| crystal | space group | case | method | result |
|---|---|---|---|---|
| Sn2GeSi | R3m | (11-20) surface, 8.6 Å film, hydrogen-capped | RPBE | electron affinity χ 3.67 eV |
| Ga4 Nb3 Ta3 | Amm2, No. 38 | Sn dopant on a Ga site (site 1 of 3), dopant: Sn, 25% | GGA-PBEsol | density of states within about 0.4 eV of the Fermi energy 0.403 states/eV per atom |